| crystal | symmetry | case | theory | remark | specific surface energy [J/m2] | experimental value |
|---|---|---|---|---|---|---|
| ZrTiO$_{4}$ | P2/c, monoclinic | (010) surface plane, 11.0-Å-thick slab | PBE | - | 1.42 | - |
| Cd2V2O7 | C2/m | (110) surface, 16.6 Å film | PET-MAD-S 1.6 (machine-learned potential) | - | 0.55 | - |
| RuFe | Pm$\bar{3}$m, cubic | (110) surface plane, 10.5-Å-thick slab | PBEsol | doubtful: it includes the strain energy of another functional's geometry | 2.73 | - |
| tetrataenite (NiFe) | - | (101) surface plane, 10.1-Å-thick slab | PBEsol | - | 2.56 | - |
| KTlCl$_{2}$ | P$\bar{3}$m1, trigonal | (10$\bar{1}$0) surface plane, 7.5-Å-thick slab | PBEsol | - | 0.14 | - |
| Cu$_{3}$Ni | Pm$\bar{3}$m, cubic | (111) surface plane, 6.1-Å-thick slab | r²SCAN | doubtful: it includes the strain energy of another functional's geometry | 1.72 | - |
| PtCu$_{3}$ | P2/m, monoclinic | (100) surface plane, 8.4-Å-thick slab | MACE-MPA-0 (machine-learned potential) | - | 1.70 | - |
| wurtzite GaN | P6$_{3}$mc, hexagonal | (10$\bar{1}$0) surface plane, 5.5-Å-thick slab | MACE-MPA-0+D3(BJ) (machine-learned potential) | - | 1.78 | - |
| hexagonal VSi$_{2}$ | - | (0001) surface plane, 10.6-Å-thick slab | PBE | doubtful: it includes the strain energy of another functional's geometry | 2.08 | - |
| Ti$_{2}$CN | R$\bar{3}$m, rhombohedral | (10$\bar{1}$0) surface plane, 5.2-Å-thick slab | PBEsol | doubtful: it includes the strain energy of another functional's geometry | 3.83 | - |
| TiPtSi$_{2}$ | Pmc2$_{1}$, orthorhombic | (010) surface plane, 14.0-Å-thick slab | r²SCAN | - | 1.39 | - |
| HfCoNiSi$_{2}$ | I$\bar{4}$m2, tetragonal | (100) surface plane, 5.5-Å-thick slab | MACE-MPA-0 (machine-learned potential) | - | 2.20 | - |
| InGaAlSb$_{3}$ | Imm2, orthorhombic | (100) surface plane, 11.1-Å-thick slab | r2SCAN+SOC | doubtful: it includes the strain energy of another functional's geometry | 0.53 | - |
| C54-TiSi$_{2}$ | - | (010) surface plane, 4.1-Å-thick slab | LDA | doubtful: it includes the strain energy of another functional's geometry | 2.38 | - |
| MnP-type CrP | - | (001) surface plane, 8.8-Å-thick slab | PET-OMat-S (machine-learned potential) | - | 2.07 | - |
| TaSiC$_{2}$ | R3m, rhombohedral | (11$\bar{2}$0) surface plane, 8.0-Å-thick slab | PBE | - | 1.82 | - |
| MgCdAsCl | P3m1, trigonal | (11$\bar{2}$0) surface plane, 6.6-Å-thick slab | PBEsol | - | 0.30 | - |
| AuAg | R$\bar{3}$m, rhombohedral | (11$\bar{2}$0) surface plane, 5.9-Å-thick slab | PBE | - | 0.91 | - |
| FePdSi$_{4}$ | R$\bar{3}$m, rhombohedral | (11$\bar{2}$0) surface plane, 3.8-Å-thick slab | r2SCAN+rVV10 | doubtful: it includes the strain energy of another functional's geometry | 1.62 | - |
| rocksalt HfN | - | (001) surface plane, 6.7-Å-thick slab | PW91 | doubtful: it includes the strain energy of another functional's geometry | 1.41 | - |
| hcp Fe | - | (0001) surface plane, 5.8-Å-thick slab | PBEsol | doubtful | 3.29 | Fe (phase not stated): mean surface energy 1.95 J/m² (solid-vapor surface) |
| HfPdSi | Pnma, orthorhombic | (001) surface plane, 11.3-Å-thick slab | PBE | doubtful: it includes the strain energy of another functional's geometry | 2.33 | - |
| hcp Pd | - | (0001) surface plane, 11.4-Å-thick slab | PET-OMat-S (machine-learned potential) | - | 1.20 | Pd (fcc, Fm-3m): mean surface energy 2.1 J/m² |
| Cd$_{3}$SSe$_{2}$ | P$\bar{3}$m1, trigonal | (10$\bar{1}$0) surface plane, 3.4-Å-thick slab | optB88-vdW | doubtful: it includes the strain energy of another functional's geometry | 0.50 | - |
| CrMnB$_{8}$ | C2/m, monoclinic | (100) surface plane, 8.1-Å-thick slab | r2SCAN+rVV10 | doubtful: it includes the strain energy of another functional's geometry | 4.26 | - |
| MnPtTe2 | P-3m1 | (10-10) surface, 7.4 Å film | MACE-MPA-0 (machine-learned potential) | - | 0.23 | - |
| CsCl-type LaHg | - | (110) surface plane, 5.5-Å-thick slab | MACE-MPA-0 (machine-learned potential) | - | 0.66 | - |
| Ti3CN2 | C2/m | (100) surface, 13.5 Å film | r²SCAN | - | 3.49 | - |
| Ge₃SSeTe(112̄0) surface | P3m1, trigonal | film thickness 7.9 Å | LDA | doubtful: it includes the strain energy of another functional's geometry | 0.41 | - |
| rutile GeO2 | P42/mnm | (100) surface, 4.5 Å film | PBEsol+D3(BJ) | doubtful: it includes the strain energy of another functional's geometry | 1.36 | - |
| wurtzite BN | - | (11$\bar{2}$0) surface plane, 6.4-Å-thick slab | non-SCC DFTB+LJ (tight binding) | - | 1.50 | - |
| E-phase TiNiSi | - | (100) surface plane, 9.1-Å-thick slab | PBE | doubtful: it includes the strain energy of another functional's geometry | 2.71 | - |